Calculated properties

Within DD-PBE0 on HSE06 geometries, hafnium-site chromium in HfO4Zr (Pc) (polar orthorhombic phase, Hf and Zr in alternate (001) planes, charge -1, spin 3/2, about C1 symmetry, nucleus: Zr with 7 O at 2.04 to 2.27 Å, 3.36 Å from the atom with the most spin) (remark: hardly checked against measurements for such a metal; the isotropic part is numerically unsure by about 3 MHz; the isotropic part lacks core polarization) is found to have an isotropic component of the ⁹¹Zr hyperfine tensor of -2.56 MHz. The lanthanum–tantalum complex (La_Zr–Ta_Zr) in monoclinic O2Zr (P2_1/c) (charge +1, spin 1/2, about C1 symmetry, nucleus: Zr with 7 O at 2.01 to 2.38 Å, 2.22 Å from the atom with the most spin) was studied in DD-PBE0 on HSE06 geometries (remark: hardly checked against measurements for such a metal; a lower, rearranged state exists; the isotropic part is numerically unsure by about 3 MHz; the isotropic part lacks core polarization), where its isotropic component of the ⁹¹Zr hyperfine tensor equals 2.17 MHz. Within PBEsol on HSE06 geometries, an oxygen monovacancy in O4SiZr (I4_1/amd) (charge +1, spin 1/2, about Cs symmetry, nucleus: Zr with 7 O at 2.03 to 2.27 Å, 3.78 Å from the atom with the most spin) (remark: this charge is never the stable one; the isotropic part is numerically unsure by about 3 MHz; the isotropic part lacks core polarization) is found to have an isotropic component of the ⁹¹Zr hyperfine tensor of -12.7 MHz.